Calculated properties

Compound  Symmetry  Method  Result
CLa2Si2W2  C2/m  DFT (r2SCAN)  C46 3.7 GPa
ordered Sr0.75Ca0.25Mg  P4/mmm  DFT (r2SCAN)  C11 29.9 GPa; C12 17.9 GPa; C13 17.7 GPa; C33 30.8 GPa; C44 22.4 GPa; C66 22.2 GPa